Simulation summary

X2 phase O5SiY2 was studied in r²SCAN (remark: doubtful), where its directionally averaged hole effective mass (harmonic mean) equals 2.126 m_0.